## tetragonal TiIrCoGe (I4̄m2, #119)
DFT-PBEsol results
heat of formation: -0.6 eV per atom

## monoclinic GeSnTeSe (Cm, #8)
SevenNet-0 (machine-learned potential) results
remark: doubtful: it relaxed to a cell whose proportions differ from the given one's by over 8%
atomic volume: 29 A^3/atom

## tetragonal BaI₂ (I4/mmm, #139)
AFQMC results
E_coh per atom: 3.652 eV per atom
measured: BaI2 (Pnma): cohesive energy = 236.3 kcal/mol

## hexagonal Ti₂S (P6₃/mmc, #194)
optB86b-vdW results
heat of formation: -1.1 eV per atom